Calculated properties

Compound & Symmetry & Case & Functional & Remark & Result \\
\hline
rutile SnO$_2$ & - & $\mathrm{Hg_{Sn}}$, spin state with total moment 1 μB for defect charge -1 and 0 μB for defect charge -2 & HISS + one-dimensional multiphonon theory with HSE06 coupling & from an extrapolated curve; other routes probably dominate; such values missed their lab check badly, and real capture can be far faster & direct multiphonon-emission cross section for valence-band hole capture at 300 K, q = -2 1.9e-24 cm² \\
hexagonal GeO$_2$ & - & $\mathrm{v_{O}}$, net magnetization 1 μB (q = +1), 0 μB (q = 0), metastable geometry for q = +1 & HISS + one-dimensional multiphonon theory with HSE06 coupling & one charge is never the lowest (negative U); such values missed their lab check badly, and real capture can be far faster & direct multiphonon-emission cross section for valence-band hole capture at 300 K, q = 0 1.2e-15 cm² \\
4H-SiC & - & $\mathrm{Sc_{Si}}$-$\mathrm{v_{C}}$ associate, hk configuration, C(h) and Si(k) sites, total magnetic moment 0 μ_B for q = +1 and 1 μ_B for q = 0 & r²SCAN + one-dimensional multiphonon theory with HSE06 coupling & other routes probably dominate; such values missed their lab check badly, and real capture can be far faster & direct multiphonon-emission cross section for valence-band hole capture at 300 K, q = 0 2.9e-18 cm² \\
corundum (Al$_2$O$_3$) & - & $\mathrm{Ge_{Al}}$, spin state with total moment 1 μB for defect charge 0 and 0 μB for defect charge -1 & r²SCAN + one-dimensional multiphonon theory with HSE06 coupling & one charge is never the lowest (negative U); such values missed their lab check badly, and real capture can be far faster & direct non-radiative multiphonon capture cross-section for electrons at 300 K, defect initially in charge state 0 2.2e-15 cm² \\
Si-I & - & $\mathrm{In_{Si}}$-$\mathrm{In_{Si}}$ associate, spin state with total moment 0 μB for defect charge 0 and 1 μB for defect charge -1 & HISS + one-dimensional multiphonon theory with HSE06 coupling & such values missed their lab check badly, and real capture can be far faster & direct non-radiative multiphonon capture cross-section for electrons at 300 K, defect initially in charge state 0 2.3e-17 cm² \\
wurtzite ZnO & #186 & $\mathrm{O_{i}}$, spin state with total moment 1 μB for defect charge +1 and 0 μB for defect charge 0 & DD-r²SCAN + one-dimensional multiphonon theory with HSE06 coupling & such values missed their lab check badly, and real capture can be far faster & direct multiphonon-emission cross section for valence-band hole capture at 300 K, q = 0 1.2e-15 cm² \\
anatase (TiO$_2$) & - & $\mathrm{Zn_{Ti}}$, spin state with total moment 1 μB for defect charge -1 and 0 μB for defect charge -2 & DD-r²SCAN + one-dimensional multiphonon theory with HSE06 coupling & one charge is never the lowest (negative U); the host also self-traps holes; from an extrapolated curve; near or past the s-wave limit, so it only shows fast capture; such values missed their lab check badly, and real capture can be far faster & direct multiphonon-emission cross section for valence-band hole capture at 300 K, q = -2 8.4e-14 cm² \\
hexagonal La$_2$O$_3$ & #164 & $\mathrm{Cu_{La}}$, spin state with total moment 0 μB for defect charge 0 and 1 μB for defect charge -1 & HSE06 + one-dimensional multiphonon theory & it has rearranged away from the named sites; the host also self-traps holes; other routes probably dominate; such values missed their lab check badly, and real capture can be far faster & direct multiphonon-emission cross section for valence-band hole capture at 300 K, q = -1 4.8e-15 cm²; direct multiphonon-emission cross section for valence-band hole capture at 150 K, q = -1 8.4e-15 cm²; direct multiphonon-emission cross section for valence-band hole capture at 450 K, q = -1 3.4e-15 cm²; hole capture coefficient C$_p$ at 300 K by direct multiphonon capture, initial charge state -1 3.7e-08 cm³/s; E$_a$(σ$_p$) near 300 K, q = -1 before capture -0.02 eV \\
beta-Si$_3$N$_4$ & - & $\mathrm{v_{N}}$-$\mathrm{H_{i}}$ associate, 3-fold Si-coordinated N site, mean distance 1.73 Å, total magnetic moment 1 μB for q = +1 and 0 μB for q = 0, metastable configuration for q = +1 & HSE06 + one-dimensional multiphonon theory & one charge is never the lowest (negative U); from an extrapolated curve; such values missed their lab check badly, and real capture can be far faster & direct multiphonon-emission cross section for valence-band hole capture at 300 K, q = 0 5.7e-17 cm²; direct multiphonon-emission cross section for valence-band hole capture at 150 K, q = 0 4.5e-17 cm²; direct multiphonon-emission cross section for valence-band hole capture at 450 K, q = 0 7.1e-17 cm²; hole capture coefficient C$_p$ at 300 K by direct multiphonon capture, initial charge state 0 6.6e-10 cm³/s; E$_a$(σ$_p$) near 300 K, q = 0 before capture 0.01 eV \\
wurtzite AlN & - & $\mathrm{Li_{Al}}$, spin state with total moment 2 μB for defect charge 0 and 1 μB for defect charge -1 & DD-r²SCAN + one-dimensional multiphonon theory with HSE06 coupling & from an extrapolated curve; such values missed their lab check badly, and real capture can be far faster & direct multiphonon-emission cross section for valence-band hole capture at 300 K, q = -1 5.2e-16 cm² \\
monoclinic ZrO$_2$ & #14 & $\mathrm{Y_{Zr}}$, net magnetization 2 μB (q = +1), 1 μB (q = 0), metastable geometry for q = +1 & DD-r²SCAN + one-dimensional multiphonon theory with HSE06 coupling & the same atoms are lower as another defect; the host also self-traps holes; from an extrapolated curve; near or past the s-wave limit, so it only shows fast capture; such values missed their lab check badly, and real capture can be far faster & direct multiphonon-emission cross section for valence-band hole capture at 300 K, q = 0 3.7e-14 cm² \\
HfZrO4 & Pc & Si on Hf's site next to a vacancy of O, on the O site with 2 Hf + 1 Zr neighbours at a mean 2.11 Å, net spin 1 μB at charge +1 and 0 μB at charge 0, in a metastable form at charge +1 & DD-r²SCAN + one-dimensional multiphonon theory with HSE06 coupling & it has rearranged away from the named sites; one charge is never the lowest (negative U); other routes probably dominate; depends on where the coupling is taken; such values missed their lab check badly, and real capture can be far faster & direct non-radiative multiphonon capture cross-section for electrons at 300 K, defect initially in charge state +1 1.1e-18 cm² \\
cubic In$_2$O$_3$ & - & $\mathrm{N_{i}}$, spin state with total moment 2 μB for defect charge +1 and 1 μB for defect charge 0 & HISS + one-dimensional multiphonon theory with HSE06 coupling & other routes probably dominate; such values missed their lab check badly, and real capture can be far faster & direct non-radiative multiphonon capture cross-section for electrons at 300 K, defect initially in charge state +1 1.8e-17 cm² \\
HfSiO4 & I41/amd & Co on Hf's site, net spin 5 μB at charge 0 and 4 μB at charge -1 & DD-r²SCAN + one-dimensional multiphonon theory with HSE06 coupling & the carrier moves to other atoms on the way, and a lower barrier may exist; such values missed their lab check badly, and real capture can be far faster & direct multiphonon-emission cross section for valence-band hole capture at 300 K, q = -1 2.9e-15 cm² \\
cubic diamond (C) & - & $\mathrm{In_{C}}$, spin state with total moment 2 μB for defect charge +1 and 1 μB for defect charge 0 & HSE06 + one-dimensional multiphonon theory & from an extrapolated curve; other routes probably dominate; such values missed their lab check badly, and real capture can be far faster & direct multiphonon-emission cross section for valence-band hole capture at 300 K, q = 0 2.3e-17 cm²; direct multiphonon-emission cross section for valence-band hole capture at 150 K, q = 0 2.5e-17 cm²; direct multiphonon-emission cross section for valence-band hole capture at 450 K, q = 0 3e-17 cm²; hole capture coefficient C$_p$ at 300 K by direct multiphonon capture, initial charge state 0 3.5e-10 cm³/s; E$_a$(σ$_p$) near 300 K, q = 0 before capture 0.01 eV \\
zinc blende GaAs & #216 & $\mathrm{N_{As}}$-$\mathrm{v_{As}}$ associate, spin state with total moment 0 μB for defect charge +1 and 1 μB for defect charge 0 & r²SCAN + one-dimensional multiphonon theory with HSE06 coupling & one charge is never the lowest (negative U); the carrier changes its orbital on the way; such values missed their lab check badly, and real capture can be far faster & direct multiphonon-emission cross section for valence-band hole capture at 300 K, q = 0 1.2e-14 cm² \\
alpha-quartz SiO$_2$ & - & $\mathrm{Ag_{Si}}$, spin state with total moment 1 μB for defect charge 0 and 0 μB for defect charge -1 & r²SCAN + one-dimensional multiphonon theory with HSE06 coupling & a lower electronic state was found; from an extrapolated curve; near or past the s-wave limit, so it only shows fast capture; depends on where the coupling is taken; such values missed their lab check badly, and real capture can be far faster & direct multiphonon-emission cross section for valence-band hole capture at 300 K, q = -1 6.9e-13 cm² \\
wurtzite GaN & #186 & $\mathrm{As_{N}}$-$\mathrm{F_{N}}$ associate, spin state with total moment 1 μB for defect charge +1 and 0 μB for defect charge 0 & HSE06 + one-dimensional multiphonon theory & one charge is never the lowest (negative U); from an extrapolated curve; such values missed their lab check badly, and real capture can be far faster & direct multiphonon-emission cross section for valence-band hole capture at 300 K, q = 0 1.2e-18 cm²; direct multiphonon-emission cross section for valence-band hole capture at 150 K, q = 0 4e-19 cm²; direct multiphonon-emission cross section for valence-band hole capture at 450 K, q = 0 3.8e-18 cm²; hole capture coefficient C$_p$ at 300 K by direct multiphonon capture, initial charge state 0 1.2e-11 cm³/s; E$_a$(σ$_p$) near 300 K, q = 0 before capture 0.06 eV \\
rock salt MgO & - & vanadium at the magnesium position, spin state with total moment 2 μB for defect charge +1 and 3 μB for defect charge 0 & r²SCAN + one-dimensional multiphonon theory with HSE06 coupling & the carrier changes its orbital on the way; from an extrapolated curve; other routes probably dominate; such values missed their lab check badly, and real capture can be far faster & direct non-radiative multiphonon capture cross-section for electrons at 300 K, defect initially in charge state +1 4.5e-20 cm²; direct multiphonon-emission cross section for valence-band hole capture at 300 K, q = 0 1.7e-24 cm² \\